r²SCAN run on SrPbCdO2Br2 (space group Cm, no. 8) finished: V_zz(Sr) = 6.80 ×10²¹ V/m², asymmetry parameter of the electric field gradient at Sr = 0.33, magnitude of C_Q(Sr) = 50.1 MHz, highest zero-field quadrupole resonance frequency of the Sr nuclei = 8.28 MHz, V_zz(Pb) = 30.1 ×10²¹ V/m², asymmetry parameter of the electric field gradient at Pb = 0.98
r²SCAN run on Sc4IrAl3 (space group Pmmm, no. 47) finished: K_0 = 98 GPa